Simulation summary

baddeleyite-type hafnium oxide, Ni substitutional on Hf (NiHf), ground-state configuration in each charge state by DD-r2SCAN (remark: the spin is unsure; the supercell may bias an open shell's anisotropy; not checked against measurements) -> lowest principal elastic dipole moment at charge -1 and E_F = E_v (positive sign: defect expands the lattice) -9.9 eV, second-largest principal value of the elastic dipole tensor P_ij at q = -1 with the Fermi level at the valence band edge (positive sign for expansion) -0.8 eV, largest principal value of the elastic dipole tensor in charge state -1 with the Fermi level at the VBM (positive for lattice expansion) 0.9 eV
alpha-quartz germanium dioxide, Hf substitutional on Ge (HfGe), ground-state configuration in each charge state by DD-r2SCAN (remark: not checked against measurements) -> lowest principal elastic dipole moment at charge 0 (positive sign: defect expands the lattice) 1.8 eV, intermediate principal elastic dipole component, charge 0 (sign convention: positive = expansive) 4.5 eV, elastic dipole tensor, max. principal value (q = 0, > 0 for expansion) 7.5 eV
4H-silicon carbide, B in an interstitial position (Bᵢ), ground-state configuration in each charge state by DD-r2SCAN (remark: not checked against measurements) -> lowest principal elastic dipole moment at charge +2 and E_F = E_v (positive sign: defect expands the lattice) 3.3 eV, second-largest principal value of the elastic dipole tensor P_ij at q = +2 with the Fermi level at the valence band edge (positive sign for expansion) 3.3 eV, largest principal value of the elastic dipole tensor in charge state +2 with the Fermi level at the VBM (positive for lattice expansion) 5.3 eV
CuAu-I ordered InGaAs2 (P-4m2), Sn on In's site, an ordered alloy, in its lowest form at each charge by r²SCAN (remark: not checked against measurements) -> lowest principal elastic dipole moment at charge +1 and E_F = E_v (positive sign: defect expands the lattice) -1.0 eV, second-largest principal value of the elastic dipole tensor P_ij at q = +1 with the Fermi level at the valence band edge (positive sign for expansion) 2.2 eV, largest principal value of the elastic dipole tensor in charge state +1 with the Fermi level at the VBM (positive for lattice expansion) 2.2 eV
C54 titanium disilicide, Cd substitutional on Ti (CdTi) by RPBE (remark: not checked against measurements) -> lowest principal elastic dipole moment (positive sign: defect expands the lattice) 4.8 eV, P_2, elastic dipole tensor eigenvalue with P_1 ≤ P_2 ≤ P_3 (positive for expansion) 9.0 eV, largest principal value of the elastic dipole tensor (positive for lattice expansion) 10.8 eV
wurtzite aluminum nitride (P6₃mc, no. 186), H-Zr pair (Hᵢ–Zr(Al)), ground-state configuration in each charge state by r²SCAN (remark: the pair may not be bound; not checked against measurements) -> lowest principal elastic dipole moment at charge +2 and E_F = E_v (positive sign: defect expands the lattice) 9.6 eV, second-largest principal value of the elastic dipole tensor P_ij at q = +2 with the Fermi level at the valence band edge (positive sign for expansion) 10.0 eV, largest principal value of the elastic dipole tensor in charge state +2 with the Fermi level at the VBM (positive for lattice expansion) 22.4 eV
beta-Ga2O3 (C2/m), Tc on Ga's site, in its lowest form at each charge by r²SCAN (remark: the supercell may bias an open shell's anisotropy; not checked against measurements) -> lowest principal elastic dipole moment at charge +1 and E_F = E_v (positive sign: defect expands the lattice) 3.0 eV, second-largest principal value of the elastic dipole tensor P_ij at q = +1 with the Fermi level at the valence band edge (positive sign for expansion) 5.0 eV, largest principal value of the elastic dipole tensor in charge state +1 with the Fermi level at the VBM (positive for lattice expansion) 5.4 eV
θ-copper dialuminide (I4/mcm, no. 140), Mo substitutional on Al (MoAl) by GGA-PBEsol (remark: not checked against measurements) -> lowest principal elastic dipole moment (positive sign: defect expands the lattice) -4.3 eV, P_2, elastic dipole tensor eigenvalue with P_1 ≤ P_2 ≤ P_3 (positive for expansion) -1.9 eV, largest principal value of the elastic dipole tensor (positive for lattice expansion) -0.7 eV
monoclinic ZrO2 (P21/c), Ni on Zr's site, in its lowest form at each charge by HSE (remark: the supercell may bias an open shell's anisotropy; not checked against measurements) -> lowest principal elastic dipole moment at charge -2 and E_F = E_v (positive sign: defect expands the lattice) -3.6 eV, second-largest principal value of the elastic dipole tensor P_ij at q = -2 with the Fermi level at the valence band edge (positive sign for expansion) -2.9 eV, largest principal value of the elastic dipole tensor in charge state -2 with the Fermi level at the VBM (positive for lattice expansion) 6.7 eV
cubic indium oxide, K in an interstitial position (Kᵢ), ground-state configuration along the migration path by GGA-PBEsol (remark: a rival form or path lies close; not checked against measurements) -> lowest principal elastic dipole moment at charge +1 and E_F = E_v (positive sign: defect expands the lattice) 11.6 eV, second-largest principal value of the elastic dipole tensor P_ij at q = +1 with the Fermi level at the valence band edge (positive sign for expansion) 23.9 eV, largest principal value of the elastic dipole tensor in charge state +1 with the Fermi level at the VBM (positive for lattice expansion) 23.9 eV
theta-alumina (C2/m, no. 12), H-F pair (Hᵢ–F(O)), ground-state configuration in each charge state by r²SCAN (remark: the pair may not be bound; not checked against measurements) -> lowest principal elastic dipole moment at charge +2 and E_F = E_v (positive sign: defect expands the lattice) 0.2 eV, second-largest principal value of the elastic dipole tensor P_ij at q = +2 with the Fermi level at the valence band edge (positive sign for expansion) 8.2 eV, largest principal value of the elastic dipole tensor in charge state +2 with the Fermi level at the VBM (positive for lattice expansion) 8.6 eV
alpha-quartz SiO2 (P3221), B on Si's site next to C on Si's site, in its lowest form at each charge by DD-r2SCAN (remark: the supercell may bias an open shell's anisotropy; not checked against measurements) -> lowest principal elastic dipole moment at charge 0 (positive sign: defect expands the lattice) -7.9 eV, intermediate principal elastic dipole component, charge 0 (sign convention: positive = expansive) 0.3 eV, elastic dipole tensor, max. principal value (q = 0, > 0 for expansion) 1.8 eV
HZO (Pc, no. 7), H-C pair (Hᵢ–C(O)), ordered phase of the alloy, minimum-energy defect configuration at each q by DD-r2SCAN (remark: not checked against measurements) -> lowest principal elastic dipole moment at charge +1 and E_F = E_v (positive sign: defect expands the lattice) 3.3 eV, second-largest principal value of the elastic dipole tensor P_ij at q = +1 with the Fermi level at the valence band edge (positive sign for expansion) 8.4 eV, largest principal value of the elastic dipole tensor in charge state +1 with the Fermi level at the VBM (positive for lattice expansion) 16.1 eV
fcc copper, Ti–vacancy pair (VCu–TiCu), ground-state configuration along the migration path by r²SCAN (remark: a rival form or path lies close; the same calculation in PBEsol missed its lab check) -> lowest principal elastic dipole moment (positive sign: defect expands the lattice) -1.6 eV, P_2, elastic dipole tensor eigenvalue with P_1 ≤ P_2 ≤ P_3 (positive for expansion) 1.0 eV, largest principal value of the elastic dipole tensor (positive for lattice expansion) 2.0 eV
diamond cubic silicon (Fd-3m, no. 227), Co at a substitutional site (CoSi), ground-state configuration in each charge state by HSE -> lowest principal elastic dipole moment at charge -1 and E_F = E_v (positive sign: defect expands the lattice) -6.2 eV, second-largest principal value of the elastic dipole tensor P_ij at q = -1 with the Fermi level at the valence band edge (positive sign for expansion) 1.3 eV, largest principal value of the elastic dipole tensor in charge state -1 with the Fermi level at the VBM (positive for lattice expansion) 1.3 eV
β-Si3N4 (P63/m), interstitial P, in the lowest form on its migration path by r²SCAN (remark: not checked against measurements) -> lowest principal elastic dipole moment at charge -1 and E_F = E_v (positive sign: defect expands the lattice) 5.6 eV, second-largest principal value of the elastic dipole tensor P_ij at q = -1 with the Fermi level at the valence band edge (positive sign for expansion) 8.8 eV, largest principal value of the elastic dipole tensor in charge state -1 with the Fermi level at the VBM (positive for lattice expansion) 9.1 eV